Calculated properties

| Compound | Case | Functional | Remark | Shortest bond length Mo-Ta (to the surface) [Å] | Longest bond length Mo-Ta (to the surface) [Å] | Height above the adsorbate-free surface's top heavy atom [Å] |
|---|---|---|---|---|---|---|
| bare Ta(110) | Mo atom (bonded to 4 Ta of the surface) of reacted MoCl5 (split into Mo (on Ta) and 5 × Cl (on Ta)), coverage 0.81 per nm² | r2SCAN+rVV10 | other products may be lower | 2.43 | 2.76 | 1.7 |